Formula  Symmetry  System  Method  Remark  Result
Zn$_{2}$Pt$_{3}$Ti$_{2}$(0001) surface  R$\bar{3}$m  13.2 Å thick  DFT (r2SCAN)  -  work function φ 4.50 eV
wurtz-stannite CdAg$_{2}$SiS$_{4}$  -  As substitutional on Cd (As$_\text{Cd}$), substituted fraction x = 1/4  DFT-PBEsol  -  substitution energy E$_{sub}$ 2.40 eV
Ir$_{5}$Ta$_{4}$Hf  P4/mmm  -  hybrid DFT (HSE06)  -  calculated VBM–CBM gap 0.00 eV
Hf2Cu2Ga  P4/mbm  -  r2SCAN+SOC  -  average DOS within approximately ±0.4 eV of the Fermi level 0.540 states/eV per atom
NbZr$_{5}$HfN$_{7}$  R3m  neutral Hf-on-Zr antisite defect (Hf$_\text{Zr}$) (site 4 of 5), 42-atom host supercell  BLYP  -  average DOS within approximately ±0.4 eV of the Fermi level 0.347 states/eV per atom
Cu$_{2}$Ir$_{7}$Y$_{2}$La  C2/m  Ca substitutional on Y (Ca$_\text{Y}$), substituted fraction x = 1/6  DFT (r2SCAN)  -  a-axis length 9.226 Å; b-axis length 5.327 Å; length of lattice vector c 8.973 Å; average distance from the impurity site to the 16 nearest atoms 3.175 Å; ΔV$_{atom}$/V$_{atom}$ -0.059 %
CoNiCu3Al5  P4mm  -  DFT (r2SCAN)  -  ΔE$_{f}$ -0.40 eV atom⁻¹
Pt$_{3}$TaS$_{4}$Se$_{4}$  P3m1  Br substitutional on S (Br$_\text{S}$) (site 4 of 4), substituted fraction x = 1/12  rVV10  -  substitution energy E$_{sub}$ -0.17 eV
Mn$_{3}$ZnO$_{7}$  R$\bar{3}$  neutral Mn self-interstitial (Mn$_\text{i}$), 44-atom supercell, elemental reference states  DFT (r2SCAN)  not the ground state  formation energy -1.60 eV
C15 Cr$_{2}$Nb  Fd$\bar{3}$m  Pd substitutional on Cr (Pd$_\text{Cr}$), substituted fraction x = 1/16  DFT (r2SCAN)  -  average DOS within approximately ±0.4 eV of the Fermi level 1.038 states/eV per atom
GaAl4BP6  Cm  -  DFT-PBEsol  -  cell volume per atom 18.8 Å^3/atom
Rb3NiO2  P42/mnm  (100) surface, 6.2 Å film  DFT-PBEsol  -  specific surface energy 0.40 J m⁻²
PtCo$_{8}$Nb$_{3}$  P3m1  Hf substitutional on Nb (Hf$_\text{Nb}$) (next to 12 Co, 1 Nb and 3 Pt), substituted fraction x = 1/9  SOGGA11  not the ground state  average DOS within approximately ±0.4 eV of the Fermi level 1.373 states/eV per atom; spin polarization near the Fermi level -5.18 %; net spin magnetization integrated over the cell 4.038 μ_B; highest spin magnetic moment among all atomic sites 0.515 μ_B
MgZn3SeTe3  R3m  neutral Se-on-Te antisite (site 3 of 3), 32-atom cell, from the pure elements  AM05  doubtful: it includes the strain energy of another functional's geometry  formation energy -0.64 eV
W3Mo3Al2  R32  (10-10) surface, 8.1 Å film  DFT-PBEsol  -  average DOS within approximately ±0.2 eV of the Fermi level 0.900 states/eV per atom
Ti5Ni5Ge6  Pm  neutral Ge-on-Ni antisite (site 2 of 4), 32-atom cell, from the pure elements  r2SCAN+rVV10  doubtful: it includes the strain energy of another functional's geometry  formation energy 0.24 eV
AuRb$_{4}$I$_{2}$Cl  P2/m  neutral I-on-Cl antisite defect (I$_\text{Cl}$), 32-atom host supercell  HISS  -  calculated largest E$_{g}$ near the Fermi energy 3.922 eV; calculated HOMO-LUMO gap 3.922 eV
Rh2CuGe  Fm-3m  neutral Ge vacancy, 32-atom cell, from the pure elements  MACE-MPA-0 (machine-learned potential)  -  formation energy 3.16 eV
SnScTe(001) surface  P4/nmm  8.8 Å thick  DFT-PBEsol  -  work function φ 4.97 eV
Al$_{4}$Pt$_{11}$Sn  Pm  far configuration  SOGGA  -  average DOS within approximately ±0.4 eV of the Fermi level 0.250 states/eV per atom
AgNCO  Cmcm  neutral N-on-C antisite defect (N$_\text{C}$), 32-atom host supercell  r2SCAN+D3(BJ)  -  average outward displacement of the defect's nearest neighbors -0.559 Å; maximum host-atom displacement Δr$_{max}$ 0.764 Å
RuNb$_{7}$(100) surface  I4/mmm  6.9 Å thick  hybrid DFT (HSE06)  -  average DOS within approximately ±0.2 eV of the Fermi level 0.904 states/eV per atom
Sc$_{6}$Te$_{4}$S  C2/m  -  DFT (r2SCAN)  -  average DOS within approximately ±0.4 eV of the Fermi level 0.527 states/eV per atom; G$_{VRH}$ 30.28 GPa; VRH Young's modulus 77.32 GPa; Poisson's ratio (Hill) 0.277; longitudinal sound speed in the polycrystalline material 4.484 km/s; shear sound speed (polycrystalline) 2.491 km/s
YScSe2  R-3m  Te substituting for Se, 1 in 14  DFT-PBEsol  -  substitution energy E$_{sub}$ 1.10 eV